Calculated properties

optB88-vdW run on Zr2Ta3C5 [R-3m], O substituting for C (site 3 of 3), dopant: O, 20% finished: density of electronic states g(E) within roughly 0.4 eV on either side of the Fermi level = 0.388 states/eV per atom
PBEsol run on Ga2Al2N3P [R3m] finished: density of electronic states g(E) within roughly 0.4 eV on either side of the Fermi level = 0.102 states/eV per atom